DFT results

We ran rev-vdW-DF2 on the band of the bend of OH bonded to Si (mixed with the Si-O stretch of OH bonded to Si; 3 modes per cell) at the reacting site after the step Al-O-H* + HfCl4 → Al-O-HfCl3* + HCl (earlier: AlMe3 monomer binds at O-H and loses Me as CH4, then H2O replaces the grafted group's Me with OH, releasing CH4 (twice)) on α-cristobalite SiO2(101) with 4.9 single silanols per nm² (1.6 nm² cell) (remark: not checked against measurements; the product may have lower forms) and found that its per-cell infrared absorption intensity for light polarized normal to the surface is 220 km/mol.